compound; symmetry; system; method; remark; result
extra W atom in organosilicate glass (SiCOH) with one methyl group to three Si; -; net charge 0, mean of the cells; r2SCAN+rVV10 on r2SCAN geometries; "not checked against measurements; the glass is a bond-switching model; an electronic state is unsure; a saddle is unconfirmed; a lower path may be missing"; migration barrier over 10 Å from the lowest-energy site 3.57 eV
RuAl(110) with 1.0 Br per nm² on its terrace; -; etch step *AlBr2 + *Br → AlBr3(g) (the Al is an adatom, and takes Br from the terrace), lateral cell area of 1.00 nm²; r2SCAN+rVV10; "r2SCAN+rVV10's magnetism here may be an artefact; the initial surface has a lower form"; ZPE correction to the reaction energy with products fully separated -0.01 eV
B-O bond cleavage in B(OH)2-OSi(OH)3 (a borosilicate glass cluster model) by F⁻ in aqueous solution; -; associative path, 1 extra explicit water, 1 M etchant; PBE0-D3(BJ)/SMD//B3LYP-D4; "this method missed its lab check; with so few waters the separated reactants lie too high, so the etchant seems too reactive"; "Gibbs energy change ΔG for forming the prereaction complex from the separated reactants at 25 °C -35.7 kJ/mol; Gibbs energy of activation Δ‡G for TS1 measured from the isolated reactants (formation of the B-F bond, 25 °C) 6.0 kJ/mol; free energy of the adduct intermediate relative to the isolated reactants at 25 °C -34.2 kJ/mol; Gibbs free energy change ΔG on going from the separated reactants to the second TS (B–O scission) at 25 °C 45.6 kJ/mol; free energy of the product complex with respect to the isolated reactants at 25 °C -30.3 kJ/mol"
Ge-doped α-Ga2O3 (space group R-3c), 1.56% Ge on the Ga sublattice, 6.5×10²⁰ cm⁻³; -; regularly spaced neutral dopants, constrained to the pristine r2SCAN cell, no SO coupling; TASK on r2SCAN geometries; not checked against measurements; "E_F − E_C (rigid-band approximation, undoped host at the same electron concentration) 0.822 eV; density of states at the Fermi energy for a rigid-band model of the pristine host with equal electron density 1.4e+21 per eV per cm³"
single hydrogen atom at an oxygen vacancy site in amorphous Al-Sn-Zn oxide, cation ratio Al:Sn:Zn = 1:2:4; -; total charge 0, r(H–Al) = 1.65 Å, r(H–Zn) = 1.85 Å, r(H···O) = 2.59 Å to the nearest O; r2SCAN meta-GGA; a learned potential made the glass; net Bader charge of H -0.70 e
activated complex for fluorine diffusion into the (110) face of CoSi2 terminated by cobalt and silicon; -; F overlayer of areal density 9.9 nm⁻² (8 atoms per cell), most weakly held atom between its optimal sites on the surface and no more than 2.15 Å beneath it, remainder left adsorbed; rev-vdW-DF2; "the layer reconstructs the surface, and other reconstructions may be lower; the saddle leads to a state with another adatom moved"; "z(F) − z(top atoms of clean surface) -1.62 Å; shortest d(F–Si) 1.71 Å; shortest d(F–Co) 1.95 Å; distance between F and its nearest F neighbour in the adsorbed layer 3.83 Å; q_Bader(F) -0.89 e"
Mo3Al; Pm-3n; Pt migration by the vacancy mechanism, on Mo's site, paired with a vacancy of Mo; PBEsol on r2SCAN geometries; not checked against measurements; E_b(solute–vacancy), with E_b > 0 for attraction 1.00 eV
gas-phase ligand-exchange TS for MoO(CH3)Cl3 + Al(CH3)3 → MoO(CH3)2Cl2 + Al(CH3)2Cl; -; on the singlet surface; ωB97X-D3(BJ); -; "length of the developing aluminum–chlorine bond 2.16 Å; BO_Mayer(Al–Cl) of the forming bond 0.87"
4H-SiC; P63mc; Al on Si's site next to interstitial C, in its lowest form at each charge; DD-r2SCAN; not checked against measurements; "relaxation volume of the defect with charge 0 14.0 Å³; strain derivative of the formation energy in charge state 0 under tensile biaxial strain in the (001) plane -451 meV/%; minimum ∂E_form/∂ε over orientations, uniaxial tension along [100] with lateral relaxation, charge state 0 -312 meV/%; highest slope of formation energy vs. tensile strain among defect orientations, uniaxial stress along [100], charge 0 -114 meV/%"
H/Si(100)-(2×1) (two H per dimer, one on each atom); -; one impact of a neutral 25 eV Xe atom, incident at 0° to the surface normal, trajectory 1.92 Å and 0.14 Å from two Si atoms at depths of 1.2 Å and 2.5 Å below the top respectively, 0 K slab, snapshot at peak projectile force; r2SCAN+rVV10 on r2SCAN geometries; "not checked against measurements; one trajectory, not a mean"; PE vs. resting slab + distant projectile 7.90 eV
amorphous In-Zn mixed oxide with a molar In-to-Zn ratio of 1:2; -; O atom (neighbours Zn at 1.95 Å (which has 4 O), Zn at 1.97 Å (4 O), In at 2.17 Å (5 O), In at 2.48 Å (6 O)), melt-quench model no. 6, without defects, 1 eV smearing, energy calibration from the experimental ZnO peak position; r2SCAN with half a core hole; "such values missed their lab check; a learned potential made the glass"; "E_onset (O K-edge, σ = 0.25 Mb) 531.07 eV; O K-edge XAS centroid (528–548 eV) 538.39 eV; oxygen K-edge absorption peak energy (1st of 2 peaks) 534.9 eV; absorption peak position E_peak at the O K edge (peak 2 of 2) 538.0 eV"
α-aluminium oxide; R-3c; Pt-on-Al substitution (Pt(Al)), global-minimum configuration found for each charge state; DD-r2SCAN; not checked against measurements; "transition level ε(+/0) measured from the VBM 5.05 eV; shift per unit pressure of the (+1/0) defect level measured from the valence band edge, E_T − E_V 16 meV/GPa; shift per unit pressure of the (+1/0) trap depth measured from the conduction band edge, E_C − E_T 34 meV/GPa"
monoclinic zirconium oxide; P21/c; complex of a Hf-on-Zr substitution and a N-on-O substitution (Hf(Zr)–N(O)), charge 0, spin 1/2, on the O site with 3 Zr at a mean 2.09 Å, about C1 symmetry, nucleus: O with 3 Zr at 2.04 to 2.17 Å, 2.79 Å from the atom with the most spin; PBEsol on HSE06 geometries; this charge is never the stable one; "Fermi contact hyperfine coupling a_iso of ¹⁷O -9.77 MHz; anisotropic ¹⁷O hyperfine coupling constant b (A∥ = a + 2b) -7.37 MHz; net unpaired spin inside the atomic Voronoi polyhedron 0.047 electrons"
Ta(NH2)(HF)F4* decomposition to Ta(NH2)F4* and HF* over the N-terminated (10-11) facet of epsilon-TaN; -; -; RPBE//rev-vdW-DF2; "freeing the products takes more than this barrier; no saddle was found on the path; a reactant or product has no intact minimum; the top lies below the separated reactants or products"; energy barrier of the proposed pathway from the adsorbed reactant -0.16 eV
otherwise uncovered AlAs(110); -; "reaction CH3* → CH2* + H* (decomposition of an adsorbed fragment; the group's H moves to a surface Al atom that is two bonds from its site, and its C atom bonds to a surface As atom that is bonded to its site) at two bonded surface atoms (Al-CH3 and As-H), periodic cell with a 1.36 nm² cross section"; r2SCAN+rVV10; -; "surface-normal dipole of the simulation cell at the TS minus that of the surface before reaction (positive outwards) 0.19 e Å; Δμ⊥ of the cell (outward), products adsorbed relative to the surface before the step 0.02 e Å"
gaseous CHF2Cl; -; name: chlorodifluoromethane; binary-encounter-Bethe (BEB) theory on G0W0 levels//ωB97X-D3(BJ); this method missed its lab check; maximum of the total ionization cross section σ_ion(E) for electron collisions 7.36 Å²
wurtzite AlN; P63mc; Si on Al's site next to Ti on Al's site, charge 0, C1 symmetry; RPBE at r2SCAN's lattice; -; ⟨d(Si–N)⟩ over 3 N neighbors of the defect Si 1.763 Å
OsAl; Pm-3m; free-standing 4.03 nm thick (110) film, 19 atomic layers thick, [001] transport at 300 K, states projected onto atom-centered spheres; r2SCAN meta-GGA; -; "G_layer/G_total (ballistic, layer 7 from the top, Al/Os) 5.1 %; G_layer/G_total (ballistic, layer 8 from the top, Al/Os) 5.1 %; G_layer/G_total (ballistic, layer 9 from the top, Al/Os) 5.1 %; G_layer/G_total (ballistic, layer 10 from the top, Al/Os) 5.1 %; G_layer/G_total (ballistic, layer 11 from the top, Al/Os) 5.1 %; G_layer/G_total (ballistic, layer 12 from the top, Al/Os) 5.2 %"
Pt (platinum); Fm-3m; B step (close-packed, with a triangular microfacet) on the (111) surface, no reconstruction, monolayer-high, from the (331) vicinal surface with 5.6 Å wide terraces; RPBE on rescaled PBEsol geometries; such dipoles came out smaller than the few measured ones; step dipole per period along the edge (positive values lower the work function) 0.161 D
clean InAs(110); -; reaction ZnEt2 → ZnEt* + Et* (dissociative adsorption), 1.57 nm² slab cell; r2SCAN+rVV10; -; "transition-state Bader charge of the reacting In atom 0.86 e; transition-state Bader charge of the reacting As atom -0.90 e; transition-state Bader charge of the reacting Zn atom 0.77 e; transition-state Bader charge of the reacting C atom -0.40 e"
aqueous cleavage of the Sn-O bond of Sn(OH)3-OGa(OH)2(H2O) (a cluster model of an oxide of In, Ga, Zn or Sn, such as IGZO or ITO) by acid hydrolysis with H3O⁺; -; 1 M etchant, +3 explicit H2O, hydrolytic cleavage; ωB97M-V/SMD//B3LYP-D4; "this method missed its lab check; the metal has fewer neighbors than in many solids, so may react far more easily than its film; the metal may hold too few waters; ωB97M-V's barriers on metals are below measured ones; forms with a further bridge, which can be much lower, were left out"; "overall free-energy barrier ΔG‡ (25 °C, largest climb from the reactants or any earlier minimum) 51.3 kJ/mol; decadic logarithm of the Eyring–Polanyi rate per bond in s⁻¹ at 25 °C with etchant at 1 mol dm⁻³ 3.8"
Ag(111) (clean surface); -; ordered monolayer of the carboxylic acid C11H5F17O2 (R-COOH → RCOO* + ½ H2, R = 1H,1H,2H,2H-perfluorodecyl); optB88-vdW on rev-vdW-DF2 geometries; this kind of calculation missed its lab check; grafting density σ with minimum energy per molecule (σ = 2.32, 2.78 or 3.47) 3.47 molecules/nm²
amorphous In-Ga oxide (In:Ga = 1:1); -; "In atom (bonded to 5 O; 3.64 Å from the defect) at an O vacancy (charge +2; the missing O was bonded to 1 In and 2 Ga; nearest metals Ga at 1.9 Å, Ga at 2.1 Å, In at 2.4 Å, In at 3.4 Å and In at 3.6 Å)"; HSE06 on r2SCAN geometries; "such values missed their lab check, which had only other elements; a learned potential made the glass"; ¹¹⁵In NQCC (C_Q) 157 MHz
single Cu adatom at a square-microfacet (A-type) step on the Pd(111) surface; -; -; transition-state theory on PBEsol; the same calculation in r2SCAN+rVV10 missed its lab check on barriers; "edge-diffusion jump rate per path along the base of the step at 25 °C 18000 s⁻¹; edge-diffusion jump rate per path along the base of the step at 100 °C 890000 s⁻¹; edge-diffusion jump rate per path along the base of the step at 250 °C 7.5e+07 s⁻¹; edge-diffusion jump rate per path along the base of the step at 400 °C 8.7e+08 s⁻¹"
uncharged 180° domain wall in NbOI2-type TiOI2 monolayer; -; started between two chains, two walls per 4 cells; DFT-LDA; "not checked against measurements; the wall may be at a saddle, and functionals differ widely"; "wall width w from the largest gradient between rows 4.1 Å; polar displacement ratio u_max/u_0 (peak between walls over uniform layer) 0.98"
PtAl2; Fm-3m; Cd on Pt's site; optB86b-vdW on r2SCAN geometries; not checked against measurements; Cd impurity formation energy, referenced to bulk Cd and bulk Pt 3.14 eV
CH3CH2OH* → CH2CH2OH* + H* step on an Ru(0001) slab with 1.9 chd per nm² already adsorbed; -; 1.59 nm² cell, chd: 1,3-cyclohexadiene; rev-vdW-DF2; "this method missed its lab check on clean surfaces' barriers; any barrier to entering the layer is left out"; transition-state energy relative to the gas-phase reactant 0.09 eV
interstitial O near the interface of SiO2 on 4H-SiC(1-100); -; 5.5 Å into the 4H-SiC from interface 2, bonded to 1 C + 1 Si at charge 0, bonded to 4 Si at charge -2; TASK; "one site in one model; shallow levels aren't counted; its depth differs with its charge"; "q(E_F = E_VBM), 4H-SiC 0.00 e; thermodynamically stable charge state with the Fermi level at the 4H-SiC CBM -2 e"
rutile stannic oxide; P42/mnm; vacancy-mediated S diffusion on the O sublattice, path: the lowest for long-range travel along one line, charge +2; DFT (PBEsol); "a rival form or path lies close; not checked against measurements"; "lowest eigenvalue of the saddle-point elastic dipole tensor relative to the orientation-averaged ground state (positive for lattice expansion) -14.5 eV; middle principal value of the elastic dipole difference between the transition state and the orientational average of the ground state, positive for expansion 4.1 eV; max. principal value of the migration dipole tensor, transition state minus orientational average of the ground state (> 0 for expansion) 11.2 eV"
intermediate 1 in the scission of the Al-P bond of AlP (cluster model AlCl2(H2O)-PH2) by HBr in an aqueous medium; -; "3 further explicit waters, etchant at 1 mol/L, its parts already together, a path on which the metal first binds the new group; at this point: with the bond whole and no new group other than water on the metal"; ωB97M-V/SMD//B3LYP-D4; -; "Al-P Wiberg bond order (bond to the leaving group) 0.48; IAO charge on the central Al atom 1.09 e; net atomic charge of the leaving P from IAO population analysis 0.24 e"
α-quartz germanium oxide; -; Ti-on-Ge substitution (Ti(Ge)), charge +1, spin 1/2, about C1 symmetry, nucleus: Ge with 4 O at 1.73 to 1.76 Å, 4.22 Å from the atom with the most spin; DD-PBE0 on HSE06 geometries; "a lower, rearranged state exists; the isotropic part lacks core polarization"; "isotropic component of the germanium-73 hyperfine tensor 1.26 MHz; ⁷³Ge axial hyperfine parameter b (defined by A∥ = a + 2b) -0.03 MHz"
CH2 on Rh(111) with 1.9 preadsorbed MeCp ligands per nm²; -; simulation cell of 1.57 nm² in the surface plane; rev-vdW-DF2; this method missed its lab check on clean surfaces; formation energy relative to CH4(g) and H2(g) 0.76 eV